We ran DFT (PBEsol) on VBa₃Se₅ (I4/mcm, #140) and found that its computed band gap is 0.0 eV.
When LiBeAs (P63mc) is calculated with HSE06 hybrid DFT, the computed band gap is 2.0 eV.
When CdYCsCl₆ (P312, #149) (at the lattice parameters of CsYCdBr₆) is calculated with DFT-LDA, the computed band gap is 3.7 eV.
We ran evGW@r2SCAN on tetragonal scheelite VBiO₄ (under biaxial strain of +2% in the (001) plane) and found that its computed band gap is 4.1 eV.
We ran HSE06 hybrid DFT on Al4N2PAs (P3m1) and found that its computed band gap is 0.0 eV.
We ran LAK on AgPtIn₂ (P4/mmm, #123) and found that its computed band gap is 0.0 eV.
When SrCaZrPbO6 (R3) (+1.6% uniaxial strain along [1-100], other dimensions held) is calculated with HSE06 hybrid DFT, the computed band gap is 3.8 eV.
We ran r2SCAN meta-GGA on Y6In3PN2 (C2/m) (on the lattice of Sc6In3PN2) and found that its computed band gap is 0.0 eV.
When Zr₃Ba₄O₁₀ (I4/mmm, #139) is calculated with HSE06 hybrid DFT, the computed band gap is 4.7 eV.
When TlYSTe (R3m, #160) is calculated with r2SCAN meta-GGA, the computed band gap is 1.5 eV.
We ran N12-SX on half-Heusler SnRhTa and found that its computed band gap is 1.7 eV.
When SnInTi (Cmcm, #63) is calculated with HSE12s, the computed band gap is 0.0 eV.